Simulation summary

formula  space group  case  method  formation energy E_f [eV]
rutile MnO2  -  V_Mn⁰, in the manganese-rich limit  r2SCAN+U  10.53
Sc2Fe3Si  P63/mmc  V_Fe⁰, in the iron-rich limit  DFT (r2SCAN)  2.51